Computed values

crystal, space group, system, functional, result
YSbO4, #13, "temperature: 300, grain: 20", "Boltzmann equation in PET-MAD, on a structure that the potential relaxed and DFT didn't", "κC/(κP + κC) at room temperature (phonon BTE, ML potential) 4 %; relative weight of the four-phonon channel in the scattering of phonons that carry heat, from MLIP-based Boltzmann transport at room temperature 7 %; phonon mean free path at 50% cumulative lattice thermal conductivity at room temperature (BTE, machine-learning potential) 17.5 nm; mean phonon thermal conductivity κph at room temperature and 20 nm grain size from the Boltzmann transport equation with a machine-learned interatomic potential 3.63 W/(m·K)"
ZnRh2O4, #227, temperature: 300, "Boltzmann equation in PET-MAD, on a structure that the potential relaxed and DFT didn't", "κC/(κP + κC) at room temperature (phonon BTE, ML potential) 1 %; relative weight of the four-phonon channel in the scattering of phonons that carry heat, from MLIP-based Boltzmann transport at room temperature 7 %; phonon mean free path at 50% cumulative lattice thermal conductivity at room temperature (BTE, machine-learning potential) 144.0 nm"